DFT results

1. beryllium hydride (BeH$_2$) [#64]: r2SCAN calculated bandgap energy 4.66 eV